{"compound": "gas-phase dissociation CF3CO⁻ → CF2CO⁻ (rearranged) + F", "system": "parent molecule: trifluoroacetyl radical", "method": "ωB97M-V//ωB97X-D3(BJ)", "remark": "not checked against measurements", "dissociation energy at 0 K [eV]": 4.11}
{"compound": "gas-phase formation of H⁻ and S(O)H from the loosely held adduct S(O)H2⁻", "method": "ωB97M-V//ωB97X-D3(BJ)", "remark": "not checked against measurements", "dissociation energy at 0 K [eV]": 2.42}
{"compound": "the gas-phase dissociation n-C3F7OCF=CF2⁻ → CF2CFOCF2CF2 + CF3⁻", "system": "parent molecule: perfluoro(propyl vinyl ether)", "method": "ωB97M-V//ωB97X-D3(BJ)", "remark": "not checked against measurements", "dissociation energy at 0 K [eV]": 2.60}
{"compound": "gas-phase dissociation n-C4H10⁺ → nBu⁺ (rearranged) + H", "system": "parent molecule: butane", "method": "ωB97M-V//ωB97X-D3(BJ)", "remark": "not checked against measurements", "dissociation energy at 0 K [eV]": 1.10}
{"compound": "H⁺ elimination from HCNH⁺ in vacuum to yield HCN", "system": "parent molecule: iminomethyl radical", "method": "ωB97M-V//ωB97X-D3(BJ)", "remark": "not checked against measurements", "dissociation energy at 0 K [eV]": 7.20}
{"compound": "gas-phase dissociation CuCp(NCMe)⁺ → CuCp + MeCN⁺", "system": "NCMe: acetonitrile", "method": "ωB97M-V//ωB97X-D3(BJ)", "remark": "not checked against measurements", "dissociation energy at 0 K [eV]": 6.64}
{"compound": "breakup of the free negative ion MoI3⁻ into MoI2⁻ and I fragments", "method": "ωB97M-V//ωB97X-D3(BJ)", "remark": "not checked against measurements", "dissociation energy at 0 K [eV]": 2.64}
{"compound": "O⁺ elimination from IrO(OH)2⁺ in vacuum to yield Ir(OH)2", "method": "ωB97M-V//ωB97X-D3(BJ)", "remark": "not checked against measurements; includes a large, rough spin-orbit shift; a ground state's spin is unsure; spin-contaminated", "dissociation energy at 0 K [eV]": 9.05}